Within r2SCAN+rVV10, Hf(0001) on HfW2(111) is found to have a work of separation per unit area of 6.43 J m⁻², a shortest nearest-neighbor distance across the interface of 2.90 Å and a contact potential difference V_CPD of -0.39 eV.
Within r2SCAN with HSE06 band edges, RuO2 on ZnTe(110) (remark: this method failed a lab check: a barrier's change between two contacts on one III–V crystal; this method failed a lab check: a barrier's change between two nitrides or other such compounds on Si or Ge) is found to have a Φ_Bn of 1.49 eV and a Φ_Bp of 0.47 eV.